Calculated properties

Task: estimate the PBEsol result for PdPtSi (I-4m2).
Answer: lowest optical-branch frequency at the BZ center (negative for an imaginary mode) 177.1 cm⁻¹

Task: estimate the r2SCAN result for Al3GaSc2N6 (100) (C2/m) (film thickness 13.6 Å).
Answer: calculated direct gap E_g,dir 1.118 eV

Q: What does WC give for Au substituting for Ag (site 2 of 5) in Ag5CuSn2 (Pm) (under +0.8% of biaxial strain in the (001) plane (on the ordered crystal's own axes), 10% Au)?
A: The near-Fermi-level density of states (DOS, window half-width ≈ 0.4 eV) is 0.259 states/eV per atom.

Q: What does PBEsol give for FeCrTe2 (10-10) (P-3m1) (film thickness 13.9 Å)?
A: The net magnetization is 1.00 μB/atom.

Task: estimate the PBEsol result for SnTiSr2O6 (100) (I4/m) (film thickness 11.2 Å).
Answer: avg. NN distance r_NN 2.046 angstrom, z_max − z_min of the slab's atomic positions 10.62 angstrom and minimum interatomic distance 1.756 angstrom

Q: What does PBE give for Ge2SiC (P3m1)?
A: The near-Fermi-level density of states (DOS, window half-width ≈ 0.4 eV) is 0.153 states/eV per atom.

Q: What does PBE+D3(BJ) give for a free-standing 2D crystal of GaBiCS (R3m) (2 layers thick) (remark: doubtful)?
A: The EA is 5.86 eV.

Task: estimate the PBEsol result for a Si_Al center (site 1 of 3) in Al6Ni5Rh (P4/mmm) (16.7% Si doping).
Answer: cell length a 2.875 angstrom, length of lattice vector c 17.18 angstrom, ⟨d⟩ from the doped site to its 8 NNs 2.396 angstrom and per-atom volume change ΔV/V_0 -1.239 %

Task: estimate the HSEsol result for a free-standing 2D crystal of cobalt chloride (CoCl2) (P-3m1) (3 layers thick).
Answer: VBM depth below vacuum 8.01 eV

Q: What does optB88-vdW give for TiZr2Sc4O12 (R-3) (remark: doubtful: it includes the strain energy of another functional's geometry)?
A: The heat of formation is -3.69 eV atom⁻¹.

Task: estimate the PET-OMat-S (machine-learned potential) result for FeCd3O4 (Fmmm) (remark: not the ground state).
Answer: average volume per atom 15.7 Å³/atom

Q: What does PBE give for a N_O center (next to 3 Na and 1 Te) in Na2TeO (P31m) (16.7% N doping) (remark: doubtful: the moment doesn't fit the electron count, so bands are partly filled on this k-mesh)?
A: The total spin moment per cell is 1.101 Bohr magnetons and the largest atomic spin magnetic moment is 0.457 Bohr magnetons.